First-principles data

Crystal & Space group & System & Method & Result & experiment \\
\hline
tetragonal InGaAsSb & #123 & - & HSE06 hybrid DFT & calculated energy gap 0.00 eV & - \\
monoclinic Ta5Ru & #12 & - & WC & density of states within about 0.2 eV of the Fermi energy 0.698 states/eV per atom & - \\
monoclinic Y6N5F & #12 & - & GGA-PBEsol & E_f -2.06 eV per atom & - \\
Ni9AlSn2 & P4/mmm & - & GGA-PBEsol & density of states within about 0.4 eV of the Fermi energy 0.958 states/eV per atom & - \\
tetragonal Cs2AgSiBr5Cl & #107 & - & DFT-LDA & E_f -1.46 eV per atom & - \\
cubic V3Sb & #223 & using the Nb3Sb cell parameters & DFT-LDA & density of states within about 0.2 eV of the Fermi energy 0.957 states/eV per atom & - \\
tetragonal Au5Al & #123 & - & MS-B86bl & mean atomic volume 16.8 Å³/atom & - \\
hexagonal La3MnAlS7 & #173 & AFM, alternating (0001) planes & r2SCAN meta-GGA & lattice constant a 10.25 Å; lattice constant c 6.060 Å; density 4.356 g/cc; average nearest-neighbour interatomic distance 2.502 Å & La3MnAlS7 (P63): a = 10.224, c = 6.02 Å \\